We ran ωB97M-V/C-PCM//B3LYP-D4 with no outer waters on the aqueous equilibrium [Ni(NH3)3(H2O)3]²⁺ + NH3 ⇌ [Ni(NH3)4(H2O)2]²⁺ + H2O (remark: the same calculation in ωB97M-V/SMD missed its lab check) and found that its lg K for complex formation at 25 °C is 3.3.
We ran ωB97M-V/C-PCM//B3LYP-D4 with no outer waters on [Co(C₃H₄N₂)(H₂O)₅]²⁺(aq) + C₃H₄N₂(aq) ⇌ [Co(C₃H₄N₂)₂(H₂O)₄]²⁺(aq) + H₂O (ligand, in any protonation state: pyrazole) (remark: the same calculation in ωB97M-V/SMD missed its lab check) and found that its lg K for complex formation at 25 °C is 3.2.
We ran r2SCAN-D4/SMD//B3LYP-D4 with 12 explicit outer waters on the formation of [Mn(HO₂)₂(H₂O)₄]⁺ from [Mn(HO₂)(H₂O)₅]²⁺ and HO₂⁻ with release of H₂O in aqueous solution (ligand, in any protonation state: peroxide) (remark: the same calculation in ωB97M-V/SMD missed its lab check; the method's mean absolute error on like measurements is 1.9 log units; spin-contaminated) and found that its lg K for complex formation at 25 °C is 7.9.
We ran PBE0-D3(BJ)/SMD//B3LYP-D4 with 12 explicit outer waters on the formation of [Zn(CN)(H₂O)₅]⁺ from [Zn(H₂O)₆]²⁺ and CN⁻ with release of H₂O in aqueous solution (ligand, in any protonation state: cyanide) (remark: the same calculation in ωB97M-V/SMD missed its lab check; the method's mean absolute error on like measurements is 2.2 log units) and found that its lg K for complex formation at 25 °C is 7.6.
When the reaction [Ga(H₂O)₆]³⁺ + C₂O₄²⁻ ⇌ [Ga(C₂O₄)(H₂O)₄]⁺ + 2 H₂O in aqueous solution (ligand, in any protonation state: oxalate) is calculated with ωB97M-V/SMD//B3LYP-D4 with 12 explicit outer waters (remark: this method missed its lab check; the method's mean absolute error on like measurements is 1.8 log units), the lg K for complex formation at 25 °C is 11.5 and the Δ_rG° at 25 °C is -65.6 kJ/mol.
When the formation of [Zn(C₂H₃O₂)(H₂O)₅]⁺ from [Zn(H₂O)₆]²⁺ and C₂H₃O₂⁻ with release of H₂O in aqueous solution (ligand, in any protonation state: acetate) is calculated with PBE0-D3(BJ)/SMD//B3LYP-D4 with no outer waters (remark: the same calculation in ωB97M-V/SMD missed its lab check; the method's mean absolute error on like measurements is 8.8 log units), the lg K for complex formation at 25 °C is 7.4.
We ran LC-ωPBE-D3(BJ)/SMD//B3LYP-D4 with no outer waters on the aqueous complexation reaction [Ru(H₂O)₆]³⁺ + C₇H₅O₂⁻ = [Ru(C₇H₅O₂)(H₂O)₅]²⁺ + H₂O (ligand, in any protonation state: benzoate) (remark: the same calculation in ωB97M-V/SMD missed its lab check; the method's mean absolute error on like measurements is 8.8 log units) and found that its lg K for complex formation at 25 °C is 15.6.
When the formation of [Zn(C₂H₂N₃)(H₂O)₅]⁺ from [Zn(H₂O)₆]²⁺ and C₂H₂N₃⁻ with release of H₂O in aqueous solution (ligand, in any protonation state: 1,2,3-triazole) is calculated with ωB97M-V/C-PCM//B3LYP-D4 with no outer waters (remark: the same calculation in ωB97M-V/SMD missed its lab check), the lg K for complex formation at 25 °C is 10.9.
When the ligand substitution reaction [Cr(NH₃)₃(H₂O)₃]³⁺ + NH₃ → [Cr(NH₃)₄(H₂O)₂]³⁺ + H₂O in water is calculated with ωB97M-V/SMD//B3LYP-D4 with no outer waters (remark: this method missed its lab check; the method's mean absolute error on like measurements is 8.1 log units), the lg K for complex formation at 25 °C is 6.3 and the Δ_rG° at 25 °C is -36.0 kJ/mol.
We ran r2SCAN-D4/SMD//B3LYP-D4 with 12 explicit outer waters on [Pd(NH₂OH)(H₂O)₃]²⁺(aq) + NH₂OH(aq) ⇌ [Pd(NH₂OH)₂(H₂O)₂]²⁺(aq) + H₂O (ligand, in any protonation state: hydroxylamine) (remark: the same calculation in ωB97M-V/SMD missed its lab check; the method's mean absolute error on like measurements is 1.9 log units; a structure keeps a stray imaginary mode) and found that its lg K for complex formation at 25 °C is 11.0.
When the formation of [Co(C₆H₄N₃)(H₂O)₅]⁺ from [Co(H₂O)₆]²⁺ and C₆H₄N₃⁻ with release of H₂O in aqueous solution (ligand, in any protonation state: benzotriazole) is calculated with LC-ωPBE-D3(BJ)/SMD//B3LYP-D4 with no outer waters (remark: the same calculation in ωB97M-V/SMD missed its lab check; the method's mean absolute error on like measurements is 8.8 log units), the lg K for complex formation at 25 °C is 8.5.
When the reaction [La(H₂O)₉]³⁺ + C₂O₄²⁻ ⇌ [La(C₂O₄)(H₂O)₆]⁺ + 3 H₂O in aqueous solution (ligand, in any protonation state: oxalate) is calculated with PBE0-D3(BJ)/SMD//B3LYP-D4 with 12 explicit outer waters (remark: the same calculation in ωB97M-V/SMD missed its lab check; the method's mean absolute error on like measurements is 2.2 log units), the lg K for complex formation at 25 °C is 9.3.
When the conversion of aqueous [Ca(H₂O)₉]²⁺ to [Ca(C₅H₇O₂)(H₂O)₅]⁺ with uptake of one C₅H₇O₂⁻ and loss of 4 H₂O (ligand, in any protonation state: acetylacetonate) is calculated with ωB97M-V/SMD//B3LYP-D4 with no outer waters (remark: this method missed its lab check; the method's mean absolute error on like measurements is 8.1 log units), the lg K for complex formation at 25 °C is 13.2 and the Δ_rG° at 25 °C is -75.5 kJ/mol.
We ran ωB97M-V/SMD//B3LYP-D4 with 12 explicit outer waters plus a DLPNO-CCSD(T) correction found without them on the reaction [Ga(H₂O)₆]³⁺ + H₂P₂O₇²⁻ ⇌ [Ga(H₂P₂O₇)(H₂O)₄]⁺ + 2 H₂O in aqueous solution (ligand, in any protonation state: pyrophosphate) (remark: the same calculation in ωB97M-V/SMD missed its lab check; the method's mean absolute error on like measurements is 2.3 log units) and found that its lg K for complex formation at 25 °C is 6.7.
We ran ωB97M-V/SMD//B3LYP-D4 with 12 explicit outer waters on the aqueous complexation reaction [Cr(H₂O)₆]³⁺ + CH₂N₅⁻ = [Cr(CH₃N₅)(OH)(H₂O)₄]²⁺ + H₂O (ligand, in any protonation state: 5-aminotetrazolate) (remark: this method missed its lab check; the method's mean absolute error on like measurements is 1.8 log units) and found that its lg K for complex formation at 25 °C is 5.9 and its Δ_rG° at 25 °C is -33.4 kJ/mol.
When the reaction of [Cu(H₂O)₄]⁺ with I⁻ in water to give dissolved [CuI(H₂O)₃] and H₂O is calculated with PBE0-D3(BJ)/SMD//B3LYP-D4 with 12 explicit outer waters (remark: the same calculation in ωB97M-V/SMD missed its lab check; the method's mean absolute error on like measurements is 2.2 log units), the lg K for complex formation at 25 °C is 6.0.
When the aqueous complexation reaction [In(H₂O)₆]³⁺ + H₃SiO₄⁻ = [In(H₃SiO₄)(H₂O)₅]²⁺ + H₂O (ligand, in any protonation state: silicate) is calculated with LC-ωPBE-D3(BJ)/SMD//B3LYP-D4 with no outer waters (remark: the same calculation in ωB97M-V/SMD missed its lab check; the method's mean absolute error on like measurements is 8.8 log units), the lg K for complex formation at 25 °C is 17.5.
When the formation of [Co(C₂H₂N₃)(H₂O)₅]⁺ from [Co(H₂O)₆]²⁺ and C₂H₂N₃⁻ with release of H₂O in aqueous solution (ligand, in any protonation state: 1,2,4-triazole) is calculated with ωB97M-V/SMD//B3LYP-D4 with no outer waters (remark: this method missed its lab check; the method's mean absolute error on like measurements is 8.1 log units), the lg K for complex formation at 25 °C is 9.3 and the Δ_rG° at 25 °C is -52.8 kJ/mol.
We ran ωB97M-V/SMD//B3LYP-D4 with no outer waters on the formation of [Mn(C₃H₄N₂)(OH)(H₂O)₄]⁺ from [Mn(H₂O)₆]²⁺ and C₃H₃N₂⁻ with release of H₂O in aqueous solution (ligand, in any protonation state: pyrazole) (remark: this method missed its lab check; the method's mean absolute error on like measurements is 8.1 log units) and found that its lg K for complex formation at 25 °C is 10.9 and its Δ_rG° at 25 °C is -62.0 kJ/mol.
When the complexation equilibrium [Cd(H₂O)₇]²⁺(aq) + C₆H₅O₇³⁻(aq) ⇌ [Cd(C₆H₅O₇)(H₂O)₅]⁻(aq) + 2 H₂O (ligand, in any protonation state: citrate) is calculated with r2SCAN-D4/SMD//B3LYP-D4 with 12 explicit outer waters (remark: the same calculation in ωB97M-V/SMD missed its lab check; the method's mean absolute error on like measurements is 1.9 log units), the lg K for complex formation at 25 °C is 11.2.
When the ligand substitution reaction [Ga(H₂O)₆]³⁺ + C₂H₃N₃ → [Ga(C₂H₃N₃)(H₂O)₅]³⁺ + H₂O in water (ligand, in any protonation state: 1,2,4-triazole) is calculated with r2SCAN-D4/SMD//B3LYP-D4 with 12 explicit outer waters (remark: the same calculation in ωB97M-V/SMD missed its lab check; the method's mean absolute error on like measurements is 1.9 log units), the lg K for complex formation at 25 °C is 3.4.
When the aqueous complexation equilibrium Ag(H₂O)₅⁺ + NH₃ = Ag(NH₃)(H₂O)₃⁺ + 2 H₂O is calculated with DLPNO-CCSD(T)/CBS//B3LYP-D4 plus ωB97M-V/SMD solvation with no outer waters (remark: the same calculation in ωB97M-V/SMD missed its lab check; the method's mean absolute error on like measurements is 9.5 log units; a structure keeps a stray imaginary mode), the lg K for complex formation at 25 °C is 8.0.
When the aqueous equilibrium [Ru(H2O)6]³⁺ + C2H4O7P2⁴⁻ ⇌ [Ru(C2H5O7P2)(OH)(H2O)3]⁻ + 2 H2O (ligand, in any protonation state: 1-hydroxyethane-1,1-diphosphonate) is calculated with LC-ωPBE-D3(BJ)/SMD//B3LYP-D4 with no outer waters (remark: the same calculation in ωB97M-V/SMD missed its lab check; the method's mean absolute error on like measurements is 8.8 log units), the lg K for complex formation at 25 °C is 53.7.
When complex formation in water (C₂H₃O₃⁻ + [Al(H₂O)₆]³⁺ ⇌ [Al(C₂H₃O₃)(H₂O)₄]²⁺ + 2 H₂O) (ligand, in any protonation state: glycolate) is calculated with r2SCAN-D4/SMD//B3LYP-D4 with no outer waters (remark: the same calculation in ωB97M-V/SMD missed its lab check; the method's mean absolute error on like measurements is 8.8 log units), the lg K for complex formation at 25 °C is 11.0.